First-principles data

When the junction between Ge and Ge0.53125Si0.46875 on Si0.875Ge0.125(001) is calculated with HSE06+SOC, the conduction band step from the first layer to the second layer is -0.201 eV, the valence band step from the second layer to the first layer is 0.500 eV, the calculated band gap Eg of the first layer is 0.520 eV and the calculated band gap Eg of the second layer is 0.819 eV.
When Hg0.1875Mg0.8125S/MgSe on Zn0.625Cd0.375Se(110) is calculated with HSE06+SOC, the conduction band step from the first layer to the second layer is 0.756 eV, the valence band step from the second layer to the first layer is -0.181 eV, the calculated band gap Eg of the first layer is 2.98 eV and the calculated band gap Eg of the second layer is 3.55 eV.
We ran r2SCAN+rVV10 with HSE06 band edges on GaSb (111)A (F-43m)/BaMg2Bi2 (0001) (P-3m1), coincidence cell 2 and found that its valence band step from the substrate to the film is 0.0542 eV and its conduction band step from the substrate to the film is 0.0984 eV.
When CaSnO3 (001) (Pnma)/Ga2AsP (112) (P-4m2) [zincblende (110)], coincidence cell 4 is calculated with r2SCAN+rVV10 with HSE06 band edges, the valence band step from the substrate to the film is -3.41 eV and the conduction band step from the substrate to the film is -0.958 eV.
We ran r2SCAN+rVV10 on SrTiO3 (100) (Pm-3m) with an ErAs (100) (Fm-3m) overlayer (remark: this method failed a lab check: work of separation) and found that its work of separation is 1.90 J m-2.
We ran DFT (r2SCAN) on HoNi4Al (space group Cmmm) and found that its ρ_calc is 8.64 g/cm³, its E_hull (compound itself excluded from the hull) is -22 meV per atom and its density of states at the Fermi level is 0.48 per eV per atom.
When monolayer MoSi2N4 on TiS2 is calculated with r2SCAN+rVV10 with HSE06 band edges (remark: this method failed a lab check: a barrier's change between two contacts, against spectra), the electron Schottky barrier is 1.94 eV and the hole Schottky barrier is 0.439 eV.
We ran r2SCAN+rVV10 with HSE06 band edges on Sb (01-15) (R-3m) deposited on GaF3 (0001) (R-3c) (remark: this method failed a lab check: a barrier's change between two metals on one substrate) and found that its electron Schottky barrier is 1.93 eV and its hole Schottky barrier is 5.83 eV.
We ran r2SCAN+rVV10 with HSE06 band edges on Fm-3m Co(111) on P63mc GaN(0001)A (remark: this method failed a lab check: a barrier's change between two metals on one substrate) and found that its electron Schottky barrier is 1.47 eV and its hole Schottky barrier is 1.73 eV.
When CaSO4 (010) (Cmcm) with an Y4C5 (110) (Pbam) overlayer is calculated with r2SCAN+rVV10 (remark: this method failed a lab check: work of separation), the work of separation is 0.596 J m-2.
When the interface between silver and osmium is calculated with DFT (r2SCAN), the excess energy per unit interface area is 1.76 J m-2 and the work of separation W_sep is 2.37 J m-2.
When CuI (111)A (F-43m) with an In (101) (I4/mmm) overlayer, coincidence cell 2 is calculated with r2SCAN+rVV10, the shortest interatomic distance across the interface is 2.66 Å and the interface dipole is -0.717 eV.
We ran a dielectric-dependent hybrid+SOC on the junction between BiGaO3 and NaSbO3 on CaTiO3(001) (remark: this method failed a lab check: barrier for electrons) and found that its conduction band step from the first layer to the second layer is -1.38 eV.
When Fm-3m Au(111) on Pm-3m K3OI(100) is calculated with r2SCAN+rVV10 with HSE06 band edges (remark: this method failed a lab check: a barrier's change between two metals on one substrate), the electron Schottky barrier is 1.18 eV and the hole Schottky barrier is 1.18 eV.
We ran r2SCAN+rVV10 with HSE06 band edges on YPd3 (100) (Pm-3m) deposited on BaTiO3 (100) (P4mm) (remark: this method failed a lab check: a barrier's change between two metals on one substrate) and found that its electron Schottky barrier is 0.112 eV and its hole Schottky barrier is 3.17 eV.
When the junction between SrZrO3 and SrSn0.75Zr0.25O3 on SrZrO3(001) is calculated with a dielectric-dependent hybrid+SOC (remark: this method failed a lab check: barrier for electrons), the conduction band step from the first layer to the second layer is -0.812 eV.